PBEsol+D3(BJ) gives a neutral Hg-on-Zn antisite (site 1 of 2) in HgZn$_{3}$S$_{4}$ (P$\bar{4}$m2) ((001) biaxial strain ε = +1.2% (indexed on the ordered crystal's axes), 32 atoms per cell) a calculated width of the largest electronic gap close to E$_{F}$ of 0.982 eV and a calculated gap between the highest occupied and lowest unoccupied levels of 0.982 eV. HSE predicts that a neutral W vacancy in a sheet of WSe$_{2}$ (supercell size: 36 atoms) (remark: doubtful: a hybrid seldom loses a moment, so this one has probably kept a false state from its start) has a calculated width of the largest electronic gap close to E$_{F}$ of 1.007 eV, a calculated gap between the highest occupied and lowest unoccupied levels of 0.612 eV, a net μ$_{spin}$ per cell of 0.000 μ_B and a highest spin magnetic moment among all atomic sites of 0.000 μ_B. HSE gives Ge substituting for P (site 1 of 2) in Ga3PAs2 (P3m1) (1 in 6) a calculated width of the largest electronic gap close to E$_{F}$ of 1.553 eV and a calculated gap between the highest occupied and lowest unoccupied levels of 0.000 eV. PBE0@PBE gives the neutral H interstitial in Na$_{3}$K$_{2}$F$_{5}$ (R$\bar{3}$m) (supercell size: 30 atoms) a calculated width of the largest electronic gap close to E$_{F}$ of 5.228 eV, a calculated gap between the highest occupied and lowest unoccupied levels of 5.228 eV, a net μ$_{spin}$ per cell of 1 μ_B and a highest spin magnetic moment among all atomic sites of 0.252 μ_B. HSE06@PBE gives a neutral N-on-Al antisite in AlGaN2 (P3m1) (36-atom cell) a calculated width of the largest electronic gap close to E$_{F}$ of 2.072 eV and a calculated gap between the highest occupied and lowest unoccupied levels of 2.072 eV. GGA-PBE gives Bi on the Cd site in CdHg$_{2}$ZnTe$_{4}$ (I$\bar{4}$) (1 in every 4 substituted) a calculated width of the largest electronic gap close to E$_{F}$ of 0.350 eV and a calculated gap between the highest occupied and lowest unoccupied levels of 0.000 eV. GGA-PBEsol predicts that a neutral S-on-Te antisite (site 2 of 2) in Mg$_{6}$S$_{3}$SeTe$_{2}$ (Pmm2) (supercell size: 24 atoms) has a calculated width of the largest electronic gap close to E$_{F}$ of 1.612 eV and a calculated gap between the highest occupied and lowest unoccupied levels of 1.612 eV. Measurements on Mg0.5Zn0.5O (alloy) find a band gap of 4.5 eV (film). MS2 gives In on the Zn site (site 2 of 3) in MgZnO$_{2}$ (Cm) (1 in every 9 substituted) a calculated width of the largest electronic gap close to E$_{F}$ of 1.518 eV and a calculated gap between the highest occupied and lowest unoccupied levels of 0.000 eV.